compound  case  functional  remark  result
MoS2 monolayer with 2.9 added Cl atoms/nm²  recoil ejection of Cl from the surface, 3.439 eV Cl recoil perpendicular to and away from the surface, outermost site, 1 Cl–Mo surface bond, cell area 1.40 nm², 0 K, one run  r²SCAN molecular dynamics  -  kinetic energy of the Cl along the normal (at 14 fs) 2.55 eV; kinetic energy of the Cl along the normal (at 27.08 fs) 1.66 eV; kinetic energy of the Cl along the normal (at 47.06 fs) 0.94 eV; kinetic energy of the Cl along the normal (at 71.87 fs) 0.59 eV
initially bare amorphous InGaZnO4, then modified (added HCl: 6.0 per nm²)  recoil ejection of Cl from the surface, kick along the outward normal to the Cl atom, which has 1 Cl-Zn bond to the surface and lies 0.59 Å below the highest atom, 1.16 nm² cell at 0 K, one trajectory after a recoil of 5.093 eV  r²SCAN molecular dynamics  a learned potential made the glass  kinetic energy of the Cl along the normal (at 101.8 fs) 0.94 eV